## Nb2WS4Se2 (space group P3m1), (0001) plane strained biaxially by +4.5%, remaining dimensions unchanged
mBEEF results
DOS within ~0.2 eV of EF: 0.731 states/eV per atom

## RuNbGe (space group P-6m2)
DFT (LDA) results
formation energy: -0.43 eV atom⁻¹

## La3TiSb5 (space group P63/mcm)
MS-PBEl results
remark: doubtful
DOS within ~0.4 eV of EF: 0.406 states/eV per atom

## Sr4Ru2CoNiSi4 (space group C2)
DFT-r2SCAN results
DOS within ~0.4 eV of EF: 0.617 states/eV per atom
energy per atom referenced to the I-42m atomic arrangement: 9.128 meV atom⁻¹

## Tl2GeSe3 (space group P-1)
DFT-r2SCAN results
cell volume per atom: 30.5 Å³/atom

## Ga4AlP5 (space group I-4m2)
PET-OMat-S (machine-learned potential) results
incompressibility: 76 GPa

## MgK2Cl2I2 (space group I4/mmm), under 1 GPa
DFT-HSE06 results
theoretical smallest valence-to-conduction band gap at the same k-point: 4.828 eV
median energy of optical transitions: 9.330 eV

## BiNiRhSrSb (space group P4/nmm)
DFT (LDA) results
DOS within ~0.2 eV of EF: 0.706 states/eV per atom

## ZnWS4 (space group P2/c)
DFT-r2SCAN results
formation energy: -0.53 eV atom⁻¹

## Mo6HfP4 (space group P-6m2)
DFT-r2SCAN results
incompressibility: 242 GPa

## Sn3Mg4 (space group Immm)
DFT-r2SCAN results
cell volume per atom: 23.3 Å³/atom

## SnIn2Nb5 (space group I4/mmm)
SevenNet-l3i5 (machine-learned potential) results
remark: without LO-TO splitting
highest Γ-point phonon frequency: 177 cm^-1